Calculated properties

| crystal | symmetry | theory | remark | formation energy referenced to the Cm phases of GeSiN₂O and GePbN₂O [meV atom⁻¹] |
|---|---|---|---|---|
| Ge2PbSiN4O2 | P1 | DFT-PBEsol | doubtful: the cell and its end members may not have kept one structure | -6.663 |